Simulation summary

NbNi2 in P6/mmm, hexagonal by DFT-HSE06 => density of states within about 0.2 eV of the Fermi level 0.747 states/eV per atom, mean Fermi velocity 6.400 10⁵ m/s
Ca3CuSn2 in P4/mmm, tetragonal by DFT-r2SCAN => density of states within about 0.2 eV of the Fermi level 0.444 states/eV per atom, Drude plasma energy (mean over directions) 5.281 eV, Drude plasma energy (in the basal plane) 6.176 eV, Drude plasma energy (along c) 2.720 eV, resistivity times mean free path, ρλ (mean over directions) 15.24 10⁻¹⁶ Ω m², resistivity times mean free path, ρλ (in the basal plane) 11.68 10⁻¹⁶ Ω m²
IrRu3 in Cmmm by DFT-PBEsol => density of states within about 0.2 eV of the Fermi level 0.916 states/eV per atom, mean Fermi velocity 6.591 10⁵ m/s, Drude plasma energy (mean over directions) 9.738 eV, resistivity times mean free path, ρλ (mean over directions) 4.126 10⁻¹⁶ Ω m²
Hf3Mo2Pd in P4/mmm, tetragonal by WC => density of states within about 0.2 eV of the Fermi level 0.948 states/eV per atom
Zr2CdN in Cmcm, orthorhombic by DFT-r2SCAN => density of states within about 0.2 eV of the Fermi level 0.466 states/eV per atom
Si2Te in Cmcm by DFT-HSE06 => density of states within about 0.2 eV of the Fermi level 0.026 states/eV per atom
Ti2TaSb in P4/mmm, tetragonal by optB88-vdW => density of states within about 0.2 eV of the Fermi level 0.771 states/eV per atom, mean Fermi velocity 3.211 10⁵ m/s
ScRhFeCd in F-43m, cubic by PBEsol+SOC => density of states within about 0.2 eV of the Fermi level 1.631 states/eV per atom, largest spin moment on one atom 2.254 μB, largest orbital moment on one atom, in size 0.189 μB
BaCaZn in I4mm, tetragonal by DFT (LDA) => density of states within about 0.2 eV of the Fermi level 0.965 states/eV per atom, mean Fermi velocity 3.731 10⁵ m/s
Au2CdGeSe2Te2 in Fmm2, orthorhombic, at the lattice parameters of Ag2CdGeSe2Te2 by r²SCAN+rVV10 => density of states within about 0.2 eV of the Fermi level 0.082 states/eV per atom
TiWCN in I41md, tetragonal by rev-vdW-DF2 => density of states within about 0.2 eV of the Fermi level 0.496 states/eV per atom
RuCuAl2 in Cmmm, orthorhombic by DFT-PBEsol => density of states within about 0.2 eV of the Fermi level 0.366 states/eV per atom, shear modulus (Hill average) 88.89 GPa, Young's modulus (Hill average) 228.0 GPa, Poisson's ratio (Hill average) 0.282, longitudinal speed of sound in a polycrystal 6.480 km/s, transverse speed of sound in a polycrystal 3.568 km/s
V3S2Se4 in P-3m1, on the lattice of Sn3S2Se4 by optB88-vdW => density of states within about 0.2 eV of the Fermi level 1.239 states/eV per atom, spin polarisation near the Fermi level 87.76 %, largest spin moment on one atom 1.452 μB
La2AgAu in R-3m, rhombohedral by DFT (LDA) => density of states within about 0.2 eV of the Fermi level 1.161 states/eV per atom, mean Fermi velocity 2.869 10⁵ m/s
Pd2Zn3 in P-3m1, trigonal by DFT-HSE06 => density of states within about 0.2 eV of the Fermi level 0.287 states/eV per atom
V2NbSi2 in P4/mbm, tetragonal, at the lattice parameters of Ti2NbSi2 by HSE12 => density of states within about 0.2 eV of the Fermi level 0.470 states/eV per atom